Relaxed structures from a DFT study of these cases:
- an O vacancy with added 2 H near the interface of amorphous HfO2 on amorphous SiO2
- an O vacancy near the interface of amorphous HfO2 on amorphous SiO2

They can include metastable forms and reference structures, such as a clean host or a free molecule. Learned potentials proposed many of the starting structures, and made any amorphous part.

A periodic cell (H2Hf40O149Si35, charge +4), relaxed in r2SCAN:
226
Lattice="11 0 0 0 11 0 0 0 24.3671" pbc="T T T"
O 6.923 3.673 0.11
Hf 7.979 7.354 0.106
Si 7.929 2.386 0.158
Hf 3.207 10.755 0.181
O 0.741 8.651 0.493
O 1.127 3.255 0.562
Hf 4.316 7.624 0.842
O 6.992 1.244 0.932
O 9.261 2.816 1.039
Hf 10.58 4.644 1.092
Hf 10.74 10.293 1.21
O 1.525 0.262 1.273
O 6.226 8.049 1.268
O 8.703 5.817 1.419
O 9.01 8.708 1.386
Hf 7.228 10.068 1.465
O 3.921 0.877 1.831
O 3.278 9.229 1.872
O 9.041 0.154 1.972
Hf 2.189 2.111 2.023
O 0.659 5.903 2.255
O 4.212 3.378 2.461
O 3.477 6.708 2.457
Hf 5.66 1.946 2.561
O 7.37 3.025 2.944
O 0.208 9.161 2.941
O 5.776 10.766 2.874
O 0.211 1.589 3.004
Hf 9.247 1.912 3.041
Hf 7.9 4.978 3.1
Hf 1.655 7.68 3.1
O 9.822 4.155 3.203
O 7.573 9.218 3.335
O 1.659 3.561 3.401
Hf 9.358 8.344 3.395
Hf 3.68 10.456 3.442
Hf 4.007 5.072 3.589
O 5.987 5.524 3.582
O 2.586 1.051 3.942
Hf 0.422 5.029 4.261
O 8.347 6.696 4.273
O 8.186 0.651 4.363
O 10.949 7.139 4.371
O 5.489 1.633 4.55
O 2.751 8.739 4.455
O 2.228 5.999 4.599
Hf 6.635 10.205 4.799
Hf 1.118 2.035 4.932
O 9.979 2.365 5.199
O 4.631 10.209 5.193
O 3.921 3.881 5.313
O 9.357 9.139 5.338
O 7.603 4.444 5.413
O 6.149 8.246 5.406
O 4.529 6.3 5.549
Hf 6.598 6.292 5.562
O 0.295 0.232 5.72
O 1.288 3.872 5.839
Hf 9.216 0.404 6.043
O 10.201 5.301 5.955
Hf 4.127 8.354 6.012
Hf 4.52 2.149 6.153
Hf 9.878 7.323 6.153
Hf 9.045 3.699 6.484
Hf 2.793 5.171 6.506
O 2.496 1.611 6.607
O 7.348 10.678 6.678
O 8.113 6.791 7.036
O 0.442 8.131 7.148
O 8.459 1.88 7.24
O 2.732 9.634 7.295
Hf 0.807 10.164 7.253
O 5.953 2.904 7.445
O 4.949 0.579 7.46
O 3.285 6.988 7.511
O 5.122 8.843 7.828
O 9.835 10.45 7.882
O 3.474 3.774 8.006
O 1.258 5.576 7.972
Hf 6.821 1.015 8.128
O 5.946 5.78 8.086
O 0.241 3.002 8.266
Hf 2.048 2.248 8.424
O 9.022 4.369 8.431
Hf 1.692 7.487 8.696
O 1.065 0.448 8.841
Hf 3.97 10.288 8.772
Hf 7.939 6.097 8.94
Hf 5.284 4.034 9.066
Hf 5 7.409 9.2
Hf 10.962 4.679 9.251
O 9.926 6.573 9.296
O 3.557 1.286 9.501
O 3.253 8.451 9.637
O 7.032 7.79 9.663
O 0.45 9.016 9.671
O 5.987 10.635 9.664
Hf 10.2 10.862 9.784
O 8.633 1.177 9.882
O 6.237 2.26 9.852
O 4.139 5.718 9.984
O 7.058 4.624 10.146
O 1.267 6.35 10.43
O 1.582 3.734 10.507
Hf 8.051 2.944 10.773
O 9.106 9.417 10.823
Hf 10.451 7.719 10.916
Hf 4.88 1.243 10.994
O 9.985 3.565 11.009
Hf 7.066 9.364 10.979
O 4.22 3.429 11.066
O 5.199 8.299 11.234
Hf 2.818 5.28 11.312
O 3.852 10.504 11.25
H 3.438 2.944 11.464
O 0.025 0.774 11.627
O 8.867 6.72 11.751
O 6.648 0.17 12.005
Hf 0.595 2.755 11.962
H 0.637 0.177 12.087
Si 4.183 9.201 12.152
O 2.537 1.994 12.307
O 7.25 2.542 12.549
O 0.45 7.499 12.56
O 2.907 8.579 12.92
O 7.269 8.312 12.951
O 3.425 5.813 13.084
Si 6.577 1.235 13.243
O 4.86 1.429 13.205
Si 8.372 7.074 13.233
O 5.135 9.648 13.432
O 0.747 3.888 13.5
Si 3.202 1.36 13.643
O 2.47 10.928 13.825
O 7.682 5.856 14.023
Si 0.092 7.543 14.124
O 9.484 7.786 14.174
Si 6.128 8.604 14.164
O 5.375 7.209 14.336
Si 2.389 9.355 14.28
Si 4.292 5.982 14.457
O 7.199 0.808 14.622
O 9.518 4.191 14.724
O 4.984 4.538 14.712
O 0.915 8.829 14.679
O 0.428 6.135 14.844
O 2.938 2.229 14.942
Si 0.1 4.548 14.862
Si 8.221 4.977 15.299
O 7.005 9.296 15.323
O 3.336 9.154 15.556
O 3.51 6.343 15.832
Si 7.579 10.762 15.82
O 7.13 3.958 15.916
Si 5.524 3.902 16.125
O 0.633 3.898 16.213
O 9.147 10.936 16.171
O 5.036 2.374 16.37
O 8.701 6.002 16.441
Si 3.479 1.946 16.469
O 3.244 0.408 16.791
O 0.302 1.327 16.881
Si 3.364 9.836 17.031
O 6.777 0.148 17.141
Si 0.931 2.777 17.345
Si 4.231 6.212 17.304
O 4.839 4.7 17.355
Si 9.954 0.589 17.452
O 2.542 2.759 17.48
O 5.584 7.093 17.464
O 4.777 9.564 17.692
Si 8.937 5.822 18.034
O 2.289 9.17 18.017
O 9.119 1.735 18.253
Si 6.118 10.202 18.264
O 8.959 4.266 18.393
O 10.272 6.611 18.442
O 3.17 6.665 18.42
O 7.041 8.928 18.631
O 10.227 10.442 18.553
O 0.286 3.149 18.771
Si 6.492 7.405 18.779
O 7.73 6.423 18.872
Si 9.694 3.023 19.073
Si 2.552 8.004 19.129
O 5.833 0.117 19.54
O 1.17 7.665 19.806
Si 10.638 7.248 19.88
Si 9.773 10.164 20.093
O 5.71 7.132 20.153
O 3.537 8.521 20.323
O 9.775 8.563 20.279
O 8.312 10.761 20.446
Si 6.888 0.476 20.699
O 9.471 2.939 20.671
O 7.03 2.073 20.78
O 10.418 6.128 21.043
O 10.831 10.906 21.085
Si 4.569 7.601 21.177
Si 8.161 2.869 21.609
O 3.756 6.323 21.741
O 7.622 4.332 22.02
O 6.221 10.967 22.074
O 5.328 8.456 22.356
Si 0.337 0.326 22.547
O 0.891 1.864 22.569
Si 10.602 6.548 22.596
O 0.963 7.488 22.554
O 5.05 4.245 22.715
O 2.459 4.127 22.775
Si 3.726 5.167 22.887
O 1.638 10.279 22.916
O 8.414 2.055 23.013
Si 6.053 9.726 23.049
O 9.348 7.396 23.11
Si 6.537 4.631 23.192
Si 1.866 2.798 23.478
Si 1.534 8.654 23.468
O 10.748 5.315 23.649
O 6.636 6.154 23.658
O 10.335 10.995 23.749
O 3.121 8.638 23.811
O 7.451 9.352 23.795
O 2.994 1.793 24.097
O 3.79 5.945 24.301
O 5.183 10.226 24.353

A periodic cell (H2Hf40O149Si35, charge +4), relaxed in r2SCAN:
226
Lattice="11 0 0 0 11 0 0 0 24.3671" pbc="T T T"
Si 7.881 2.367 0.116
O 6.919 3.698 0.113
Hf 3.162 10.744 0.179
O 0.643 8.64 0.412
O 1.102 3.242 0.559
Hf 4.269 7.608 0.843
O 6.931 1.235 0.888
O 9.226 2.796 0.975
Hf 10.556 4.648 1.012
O 1.468 0.241 1.24
O 8.698 5.781 1.207
O 6.184 8.05 1.221
Hf 10.686 10.268 1.159
O 8.958 8.68 1.342
Hf 7.182 10.054 1.438
O 3.859 0.831 1.835
O 8.996 0.147 1.916
O 3.213 9.192 1.904
Hf 2.137 2.077 2.023
O 0.591 5.897 2.248
O 4.131 3.313 2.42
Hf 5.607 1.902 2.541
O 3.406 6.683 2.455
Hf 7.812 4.928 2.812
O 7.32 2.966 2.881
O 0.168 9.127 2.895
O 5.725 10.745 2.86
O 0.181 1.598 2.97
Hf 9.219 1.898 2.988
O 9.742 4.161 3.099
Hf 1.636 7.68 3.137
O 7.557 9.238 3.301
O 1.634 3.546 3.445
O 5.906 5.471 3.38
Hf 9.315 8.308 3.357
Hf 3.93 5.01 3.537
Hf 3.635 10.426 3.465
O 2.531 1.018 3.924
O 8.24 6.615 3.977
Hf 0.341 5.014 4.209
O 8.173 0.645 4.324
O 10.92 7.146 4.391
O 5.471 1.599 4.548
O 2.722 8.712 4.506
O 2.172 5.939 4.595
Hf 6.608 10.229 4.77
Hf 1.09 2.028 4.931
O 9.931 2.412 5.133
O 4.595 10.207 5.223
O 3.87 3.824 5.273
O 7.406 4.398 5.311
Hf 6.607 6.29 5.292
O 6.133 8.262 5.34
O 9.234 9.026 5.32
O 4.54 6.268 5.46
O 0.212 0.239 5.644
O 10.07 5.295 5.777
Hf 9.156 0.445 6.047
O 1.205 3.798 5.974
Hf 4.184 8.317 6.026
Hf 4.518 2.119 6.166
Hf 9.897 7.343 6.186
Hf 8.906 3.734 6.318
Hf 2.791 5.152 6.467
O 2.457 1.529 6.574
O 7.293 10.73 6.64
O 8.043 6.675 6.891
O 0.388 8.334 7.087
O 8.443 1.942 7.204
Hf 0.79 10.349 7.27
O 4.875 0.567 7.538
O 5.929 2.865 7.49
O 3.333 6.924 7.49
O 2.652 9.574 7.532
O 1.115 5.794 7.672
O 5.091 8.734 7.842
O 9.81 10.527 7.856
O 3.501 3.795 7.971
Hf 6.814 1.015 8.175
O 9.306 4.43 8.228
O 5.895 5.734 8.231
Hf 2.18 2.245 8.445
Hf 1.765 7.711 8.495
O 0.826 0.757 8.749
Hf 7.905 6.014 8.826
Hf 4.129 10.216 8.882
Hf 0.018 5.027 9.112
Hf 5.312 4 9.165
O 9.78 6.802 9.186
Hf 5.017 7.298 9.306
O 3.413 1.18 9.522
O 6.157 10.415 9.518
O 0.973 3.341 9.578
O 8.371 1.051 9.662
O 7.078 7.634 9.713
O 0.471 9.23 9.656
Hf 10.164 0.044 9.815
O 3.253 8.366 9.768
O 6.116 2.138 9.959
O 7.292 4.364 9.976
O 1.095 6.597 10.098
O 4.073 5.82 10.259
Hf 8.264 2.706 10.829
Hf 10.478 7.835 10.796
O 4.205 3.427 10.857
Hf 7.134 9.353 10.915
O 9.166 9.482 10.861
Hf 4.612 1.476 11.124
O 9.929 4.19 11.092
O 10.304 1.627 11.16
H 3.408 3.907 11.191
O 4.014 10.511 11.218
O 5.29 8.295 11.263
H 9.585 5.011 11.527
O 1.942 4.583 11.669
Hf 2.641 6.364 11.658
O 9.016 6.622 11.723
Hf 0.791 2.959 11.836
O 6.71 0.022 12.058
Si 4.337 9.248 12.164
O 2.578 1.865 12.252
O 0.683 7.242 12.404
O 7.283 2.432 12.524
O 2.959 8.592 12.742
O 7.337 8.159 12.957
Si 6.597 1.132 13.235
Si 8.459 6.955 13.197
O 4.863 1.361 13.256
O 3.56 6.144 13.371
O 5.203 9.533 13.523
Si 3.164 1.298 13.663
O 0.468 3.336 13.679
O 2.508 10.835 13.832
O 7.836 5.711 14.003
Si 0.233 7.288 13.991
O 9.661 7.658 14.027
Si 6.294 8.545 14.223
Si 2.434 9.258 14.198
O 0.498 5.845 14.645
O 1.02 8.586 14.55
O 7.185 0.82 14.664
Si 4.416 6.06 14.719
O 5.622 7.18 14.688
Si 0.102 4.278 14.947
O 4.978 4.543 14.862
O 2.938 2.155 14.973
O 9.51 4.072 15.075
O 7.246 9.306 15.268
Si 8.226 4.962 15.421
O 3.38 9.007 15.45
Si 7.739 10.778 15.793
O 9.312 0.026 16.055
O 7.122 3.974 16.055
O 3.612 6.356 16.093
Si 5.527 3.836 16.232
O 0.795 3.854 16.322
O 5.082 2.281 16.372
Si 3.534 1.822 16.476
O 8.603 6.115 16.488
O 3.32 0.265 16.725
O 0.434 1.274 16.95
Si 3.535 9.693 16.911
O 7.076 0.038 17.22
Si 10.022 0.61 17.419
Si 1.058 2.709 17.441
O 5.038 9.483 17.368
O 4.842 4.548 17.518
O 2.664 2.609 17.565
Si 4.257 6.062 17.559
O 5.582 6.947 17.803
Si 9.011 5.888 18.044
O 2.552 9.005 17.966
O 9.196 1.785 18.19
Si 6.24 10.094 18.218
O 9.192 4.326 18.307
O 10.324 6.758 18.376
O 10.168 10.433 18.518
O 3.146 6.462 18.655
O 7.068 8.828 18.783
O 0.395 3.072 18.867
O 7.853 6.348 19.039
Si 6.583 7.298 19.017
Si 9.777 3.04 19.05
Si 2.64 7.927 19.175
O 5.798 0.041 19.438
Si 10.68 7.337 19.842
O 1.195 7.836 19.806
Si 9.731 10.193 20.067
O 3.675 8.46 20.32
O 9.768 8.599 20.299
O 5.879 7.037 20.437
O 8.267 10.78 20.424
Si 6.81 0.448 20.627
O 9.401 2.949 20.621
O 6.945 2.047 20.719
O 10.478 6.152 20.948
O 10.79 10.96 21.041
Si 4.612 7.544 21.276
Si 8.084 2.844 21.544
O 3.722 6.3 21.787
O 7.559 4.306 21.977
O 6.115 10.92 21.988
Si 0.303 0.331 22.512
Si 10.624 6.53 22.516
O 0.979 7.476 22.504
O 5.258 8.426 22.494
O 0.86 1.867 22.557
O 5.017 4.208 22.739
O 2.43 4.108 22.78
Si 3.698 5.133 22.917
O 1.604 10.276 22.871
O 8.319 2.031 22.958
O 9.347 7.36 23.022
Si 6 9.75 23.051
Si 6.51 4.625 23.17
Si 1.491 8.659 23.428
Si 1.838 2.779 23.476
O 10.78 5.296 23.564
O 6.603 6.156 23.606
O 10.295 10.998 23.706
O 3.064 8.643 23.839
O 7.426 9.394 23.752
O 2.962 1.771 24.09
O 3.767 5.907 24.334
Hf 7.96 7.385 24.356
O 5.155 10.273 24.358

A periodic cell (H2Hf40O149Si35, charge +4), relaxed in r2SCAN:
226
Lattice="11 0 0 0 11 0 0 0 24.3671" pbc="T T T"
Si 7.88 2.418 0.134
O 6.877 3.711 0.101
Hf 7.959 7.388 0.073
Hf 3.177 10.803 0.144
O 0.667 8.705 0.421
O 1.089 3.285 0.538
Hf 4.29 7.69 0.821
O 6.949 1.275 0.913
O 9.227 2.852 0.984
Hf 10.573 4.699 1.062
O 1.5 0.304 1.209
Hf 10.714 10.34 1.171
O 8.697 5.841 1.35
O 6.209 8.088 1.252
O 8.979 8.741 1.361
Hf 7.211 10.098 1.447
O 3.918 0.905 1.777
O 9.018 0.202 1.931
O 3.229 9.261 1.869
Hf 2.185 2.146 1.974
O 0.652 5.958 2.233
O 4.212 3.412 2.422
Hf 5.652 1.981 2.544
O 3.482 6.774 2.45
O 0.202 1.653 2.936
O 7.362 3.058 2.906
O 0.206 9.201 2.897
O 5.758 10.808 2.861
Hf 9.246 1.958 3
Hf 7.895 5.009 3.032
O 9.825 4.203 3.149
Hf 1.672 7.743 3.109
O 7.583 9.298 3.323
O 1.672 3.606 3.363
Hf 9.358 8.396 3.381
Hf 3.677 10.493 3.429
Hf 4.029 5.116 3.538
O 5.995 5.58 3.503
O 2.557 1.073 3.837
Hf 0.431 5.077 4.23
O 8.341 6.735 4.186
O 8.213 0.712 4.342
O 10.974 7.197 4.367
O 2.74 8.809 4.483
O 5.53 1.675 4.555
O 2.25 6.033 4.569
Hf 6.638 10.303 4.784
Hf 1.137 2.099 4.859
O 9.992 2.457 5.17
O 4.628 10.295 5.202
O 3.992 3.934 5.274
O 9.356 9.156 5.324
O 7.573 4.494 5.36
O 6.183 8.335 5.377
O 4.571 6.373 5.49
Hf 6.644 6.373 5.484
O 0.282 0.305 5.584
O 1.331 3.901 5.829
O 10.198 5.345 5.875
Hf 9.227 0.497 6.046
Hf 4.187 8.433 6.033
Hf 4.617 2.237 6.18
Hf 9.925 7.384 6.159
O 2.563 1.602 6.444
Hf 9.026 3.772 6.436
Hf 2.869 5.243 6.445
O 7.333 10.808 6.658
O 8.142 6.802 6.996
O 0.475 8.243 7.114
Hf 0.865 10.249 7.1
O 8.524 1.959 7.26
O 2.758 9.626 7.439
O 6.026 2.965 7.528
O 3.419 7.02 7.504
O 4.929 0.704 7.579
O 1.279 5.78 7.761
O 5.184 8.9 7.796
O 9.899 10.492 7.811
O 3.499 3.801 7.95
O 6.007 5.808 8.127
Hf 6.888 1.052 8.207
Hf 2.089 2.223 8.255
O 9.231 4.495 8.352
O 0.403 3.12 8.45
Hf 1.861 7.724 8.601
O 1.047 0.5 8.659
Hf 7.991 6.055 8.91
Hf 4.158 10.364 8.909
Hf 5.255 4.118 9.124
Hf 0.158 4.94 9.104
Hf 5.137 7.476 9.193
O 9.96 6.71 9.281
O 6.257 10.48 9.516
O 3.347 1.332 9.568
O 7.162 7.711 9.7
O 3.391 8.549 9.686
O 0.556 9.101 9.736
O 8.486 1.162 9.834
Hf 10.32 10.869 9.76
O 5.972 2.198 10.009
O 4.173 5.879 9.967
O 7.155 4.471 10.086
O 1.376 6.513 10.202
O 1.295 4.066 10.831
O 9.264 9.379 10.849
Hf 7.824 2.734 10.902
O 4.005 3.707 10.927
Hf 10.599 7.703 10.905
Hf 7.219 9.415 10.924
O 10.95 1.117 11.23
Hf 4.34 1.774 11.186
O 5.345 8.375 11.194
O 4.096 10.646 11.223
Hf 2.846 5.414 11.332
O 9.641 3.627 11.654
O 9.025 6.469 11.709
H 9.478 4.575 11.873
Hf 0.561 2.704 12.03
Si 4.324 9.281 12.078
O 6.947 10.95 12.209
O 2.523 1.983 12.452
O 0.627 6.958 12.502
O 6.918 2.448 12.632
O 2.973 8.642 12.719
O 7.352 8.09 12.911
O 3.484 5.827 13.147
Si 8.456 6.879 13.157
Si 6.488 1.028 13.306
O 4.769 1.226 13.325
O 5.213 9.537 13.456
Si 3.148 1.219 13.756
O 2.377 10.837 13.906
O 0.852 3.444 14.031
O 7.818 5.639 13.981
Si 0.214 7.25 14.033
O 9.625 7.583 14.035
Si 6.259 8.492 14.119
Si 2.421 9.225 14.153
O 5.509 7.107 14.435
H 1.671 3.047 14.458
Si 4.369 5.934 14.507
O 0.991 8.585 14.5
O 4.995 4.446 14.742
O 7.075 0.788 14.759
O 0.489 5.936 14.943
O 2.872 2.166 15.033
O 9.567 4.032 14.999
Si 0.113 4.404 15.224
O 7.168 9.224 15.24
Si 8.233 4.895 15.378
O 3.371 8.989 15.42
Si 7.669 10.688 15.806
O 3.564 6.264 15.881
O 7.126 3.909 16.01
Si 5.52 3.794 16.149
O 9.247 10.991 16.056
O 5.054 2.248 16.362
Si 3.516 1.803 16.542
O 8.657 6.012 16.458
O 0.744 3.902 16.587
O 3.294 0.244 16.682
O 0.372 1.281 16.946
Si 3.477 9.666 16.886
O 7.05 10.912 17.258
Si 9.957 0.587 17.417
O 4.783 4.536 17.386
Si 4.199 6.055 17.378
O 4.945 9.453 17.436
Si 1.028 2.639 17.585
O 5.536 6.921 17.649
O 2.639 2.546 17.651
O 2.434 9.012 17.905
Si 8.985 5.835 18.044
O 9.141 1.766 18.199
O 9.28 4.294 18.319
Si 6.18 10.021 18.269
O 10.224 6.784 18.408
O 3.083 6.473 18.46
O 10.145 10.425 18.521
O 6.98 8.733 18.822
O 7.729 6.213 18.942
Si 6.481 7.195 18.939
O 0.371 2.91 19.021
Si 9.742 2.983 19.107
Si 2.589 7.904 19.086
O 5.764 0.006 19.467
O 1.178 7.757 19.777
Si 10.643 7.333 19.87
Si 9.714 10.208 20.079
O 3.656 8.435 20.2
O 5.748 6.888 20.332
O 9.775 8.62 20.332
O 8.236 10.776 20.402
Si 6.786 0.449 20.639
O 6.903 2.05 20.719
O 9.339 2.946 20.657
O 10.758 0.007 21.036
O 10.429 6.168 20.987
Si 4.566 7.537 21.206
Si 8.017 2.858 21.572
O 3.632 6.358 21.778
O 7.497 4.327 21.976
O 6.125 10.948 22.02
O 5.285 8.443 22.365
Si 0.288 0.377 22.507
O 0.843 1.913 22.533
O 0.931 7.539 22.503
Si 10.586 6.577 22.553
O 4.971 4.285 22.742
O 2.387 4.173 22.766
O 1.591 10.326 22.846
Si 3.647 5.203 22.92
O 8.289 2.053 22.974
Si 6.012 9.73 23.032
O 9.308 7.397 23.057
Si 6.469 4.663 23.188
Si 1.486 8.712 23.418
Si 1.813 2.833 23.453
O 10.752 5.354 23.609
O 6.597 6.188 23.642
O 10.291 0.045 23.71
O 3.069 8.697 23.791
O 7.425 9.385 23.757
O 2.96 1.837 24.052
O 3.732 5.99 24.327
O 5.149 10.222 24.34

A periodic cell (H2Hf40O149Si35, charge +4), relaxed in r2SCAN:
226
Lattice="11 0 0 0 11 0 0 0 24.3671" pbc="T T T"
O 3.768 5.898 -0.002
Si 7.862 2.375 0.149
O 6.965 3.786 0.224
Hf 3.159 10.73 0.203
O 0.602 8.649 0.358
O 1.107 3.223 0.544
Hf 4.277 7.625 0.834
O 6.89 1.261 0.899
O 9.211 2.803 0.988
Hf 10.605 4.67 0.959
O 8.78 5.805 1.037
O 1.455 0.222 1.242
O 6.193 8.07 1.213
Hf 10.668 10.261 1.157
O 8.946 8.68 1.319
Hf 7.163 10.046 1.448
O 8.969 0.149 1.905
O 3.855 0.804 1.864
O 3.226 9.201 1.92
Hf 2.122 2.053 2.027
O 0.581 5.914 2.216
O 4.101 3.28 2.364
O 3.408 6.706 2.435
Hf 7.773 4.877 2.511
Hf 5.584 1.889 2.594
O 7.317 2.943 2.929
O 0.145 9.077 2.872
O 5.735 10.739 2.905
O 0.169 1.569 2.974
Hf 9.211 1.883 3.006
O 9.693 4.187 3.028
Hf 1.643 7.658 3.151
O 5.905 5.377 3.279
Hf 9.302 8.238 3.335
O 7.558 9.204 3.295
O 1.588 3.536 3.402
Hf 3.91 4.988 3.452
Hf 3.643 10.418 3.508
O 8.185 6.496 3.776
O 2.52 1.005 3.944
Hf 0.271 4.994 4.181
O 8.178 0.604 4.347
O 10.894 7.117 4.402
O 2.132 5.934 4.503
O 2.734 8.698 4.525
O 5.406 1.615 4.59
Hf 6.636 10.182 4.798
Hf 1.085 2.031 4.937
O 9.905 2.412 5.106
Hf 6.622 6.237 5.147
O 3.83 3.81 5.156
O 4.527 6.257 5.349
O 9.198 8.956 5.296
O 4.62 10.175 5.266
O 6.153 8.223 5.364
O 0.228 0.236 5.627
O 7.203 4.369 5.576
O 9.977 5.278 5.742
O 1.159 3.837 5.904
Hf 4.215 8.266 6.025
Hf 9.186 0.42 6.07
Hf 4.481 2.197 6.221
Hf 9.939 7.351 6.226
Hf 8.839 3.713 6.315
Hf 2.766 5.162 6.351
O 2.461 1.548 6.644
O 7.289 10.738 6.678
O 8.039 6.724 6.826
O 0.431 8.414 7.058
O 8.48 1.912 7.226
Hf 0.876 10.437 7.283
O 3.295 6.89 7.434
O 1.027 5.858 7.532
O 4.883 0.595 7.646
O 5.943 2.82 7.586
O 3.52 3.787 7.719
O 2.695 9.541 7.651
O 9.854 10.495 7.835
O 5.088 8.638 7.896
Hf 6.876 1.001 8.218
O 9.214 4.421 8.216
O 5.845 5.731 8.183
Hf 1.763 7.714 8.46
O 0.721 0.912 8.649
Hf 2.242 2.297 8.593
Hf 7.857 6.017 8.712
Hf 4.253 10.199 8.897
Hf 10.985 5.052 8.958
Hf 5.199 4 9.143
O 9.766 6.81 9.1
Hf 5.061 7.224 9.356
O 6.329 10.384 9.489
O 3.115 0.797 9.57
O 0.889 3.405 9.583
O 7.095 7.572 9.728
O 0.524 9.219 9.659
Hf 10.233 0.041 9.835
O 8.459 1.218 9.773
O 3.208 8.071 9.94
O 7.146 4.428 9.982
O 1.076 6.509 10.033
O 3.556 3.153 10.118
O 5.964 2.174 10.158
O 4.215 5.65 10.325
Hf 10.5 7.792 10.746
O 9.206 9.424 10.815
Hf 7.94 2.809 10.88
Hf 7.202 9.33 10.947
H 2.702 4.165 11.023
Hf 4.242 1.551 11.083
O 9.783 3.947 11.221
O 4.226 10.495 11.207
O 10.828 1.258 11.296
O 5.332 8.249 11.286
O 2.04 4.602 11.63
H 9.54 4.828 11.603
Hf 2.743 6.522 11.571
O 9.095 6.535 11.691
Hf 0.692 2.941 11.833
Si 4.438 9.246 12.195
O 6.943 10.907 12.178
O 2.604 1.969 12.344
O 0.769 7.214 12.356
O 7.198 2.437 12.646
O 3.007 8.659 12.723
O 7.396 8.082 12.95
Si 6.573 1.061 13.249
O 4.844 1.291 13.201
Si 8.525 6.886 13.157
O 3.634 6.221 13.299
O 5.285 9.495 13.56
Si 3.191 1.318 13.725
O 0.499 3.366 13.687
O 2.494 10.873 13.839
Si 0.301 7.269 13.945
O 7.905 5.636 13.953
O 9.724 7.61 13.97
Si 6.394 8.505 14.237
Si 2.451 9.293 14.182
O 1.052 8.586 14.504
O 0.568 5.848 14.64
O 7.08 0.795 14.731
Si 4.452 6.072 14.675
O 5.702 7.148 14.712
O 4.973 4.537 14.824
O 2.979 2.179 15.028
Si 0.16 4.291 14.973
O 9.574 4.072 15.143
O 7.358 9.28 15.259
Si 8.256 4.938 15.405
O 3.402 9.042 15.428
Si 7.779 10.777 15.791
O 9.348 0.108 16.01
O 7.134 3.958 16.014
O 3.62 6.374 16.036
Si 5.54 3.845 16.201
O 0.872 3.882 16.343
O 5.105 2.294 16.413
Si 3.559 1.837 16.536
O 8.57 6.125 16.455
O 3.321 0.281 16.757
Si 3.584 9.711 16.892
O 0.453 1.317 16.976
O 5.112 9.546 17.282
O 7.21 10.981 17.269
Si 10.024 0.66 17.406
Si 1.085 2.741 17.48
O 4.867 4.589 17.475
Si 4.229 6.08 17.52
O 2.69 2.62 17.629
O 5.505 7.012 17.837
Si 8.984 5.92 18.013
O 2.634 8.996 17.951
O 9.204 1.833 18.189
Si 6.268 10.107 18.226
O 9.212 4.37 18.302
O 10.274 6.828 18.33
O 10.148 10.472 18.5
O 3.085 6.429 18.604
O 0.399 3.113 18.894
O 7.011 8.832 18.876
O 7.804 6.343 18.996
Si 6.537 7.294 19.042
Si 9.777 3.083 19.059
Si 2.641 7.907 19.148
O 5.793 0.098 19.402
O 1.176 7.89 19.74
Si 10.664 7.384 19.796
Si 9.714 10.232 20.05
O 3.674 8.401 20.311
O 9.75 8.634 20.278
O 8.252 10.829 20.413
O 5.876 6.974 20.471
Si 6.788 0.487 20.614
O 9.371 2.99 20.627
O 6.917 2.088 20.735
O 10.5 6.177 20.885
O 10.775 10.98 21.034
Si 4.61 7.513 21.291
Si 8.06 2.876 21.56
O 3.733 6.27 21.82
O 7.566 4.339 22.037
O 6.082 10.93 21.959
O 1.008 7.497 22.448
Si 0.305 0.336 22.504
O 0.874 1.867 22.54
Si 10.666 6.535 22.457
O 5.25 8.434 22.486
O 2.462 4.081 22.787
O 5.045 4.19 22.818
O 9.378 7.362 22.95
O 1.606 10.284 22.851
O 8.259 2.059 22.98
Si 3.714 5.112 22.955
Si 5.988 9.768 23.034
Si 6.523 4.663 23.23
Si 1.485 8.672 23.4
Si 1.855 2.756 23.473
O 10.851 5.306 23.502
O 6.584 6.2 23.639
O 10.299 0.02 23.706
O 7.425 9.429 23.723
O 3.051 8.644 23.846
O 2.967 1.744 24.098
Hf 8.001 7.442 24.279
O 5.154 10.272 24.355
